{"formula": "orthorhombic AsCdK3Te", "sg": "Pmc21", "xc": "HSE06 with spin-orbit coupling", "overall weight of one spin axis in the CB-edge spin texture with the HSE06 hybrid functional [%]": 98, "valley splitting energy at the top of the valence band with the HSE06 hybrid functional [meV]": 0.000, "difference between the minimum direct gap and the fundamental gap (HSE06+SOC) [eV]": 0.00}
{"formula": "BiSbF6", "sg": "Pmn21", "xc": "HSE06 with spin-orbit coupling", "overall weight of one spin axis in the CB-edge spin texture with the HSE06 hybrid functional [%]": 100, "difference between the minimum direct gap and the fundamental gap (HSE06+SOC) [eV]": 0.23, "valley splitting energy at the top of the valence band with the HSE06 hybrid functional [meV]": 0.000}
{"formula": "Rb2Zn3Te4", "sg": "C222", "xc": "HSE06 with spin-orbit coupling", "overall weight of one spin axis in the CB-edge spin texture with the HSE06 hybrid functional [%]": 52, "difference between the minimum direct gap and the fundamental gap (HSE06+SOC) [eV]": 0.00, "valley splitting energy at the top of the valence band with the HSE06 hybrid functional [meV]": 0.000}
{"formula": "rhombohedral F3HgSb", "sg": "R3m", "xc": "HSE06 with spin-orbit coupling", "overall weight of one spin axis in the CB-edge spin texture with the HSE06 hybrid functional [%]": 34, "difference between the minimum direct gap and the fundamental gap (HSE06+SOC) [eV]": 0.00, "valley splitting energy at the top of the valence band with the HSE06 hybrid functional [meV]": 0.000}
{"formula": "cubic O3Pb2Rb2", "sg": "I213", "xc": "HSE06 with spin-orbit coupling", "overall weight of one spin axis in the CB-edge spin texture with the HSE06 hybrid functional [%]": 33, "difference between the minimum direct gap and the fundamental gap (HSE06+SOC) [eV]": 0.00, "valley splitting energy at the top of the valence band with the HSE06 hybrid functional [meV]": 0.000}
{"formula": "monoclinic Pb3Pt7Se12", "sg": "Cm", "xc": "HSE06 with spin-orbit coupling", "overall weight of one spin axis in the CB-edge spin texture with the HSE06 hybrid functional [%]": 53, "valley splitting energy at the top of the valence band with the HSE06 hybrid functional [meV]": 0.000, "difference between the minimum direct gap and the fundamental gap (HSE06+SOC) [eV]": 0.09}